Calculated properties

1. Sr2BiI, film, in (11-20) orientation,, film thickness ~10 Å, plane indexed on the ordered lattice, Sb replacing the outermost Bi atoms: BLYP CBM depth below vacuum 1.74 eV
2. LaPtAuAl2, film, in (100) orientation,, film thickness ~9 Å, plane indexed on the ordered lattice, Ga replacing the outermost Al atoms: HSE06 electron work function 3.84 eV
3. Y3Ge4 [Cmcm]: LDA near-Fermi-level density of states (DOS, window half-width ≈ 0.4 eV) 0.346 states/eV per atom
4. ZrTiN [C2/m, monoclinic], (010) surface plane, film thickness 6.3 Å: HSEsol electron work function 3.09 eV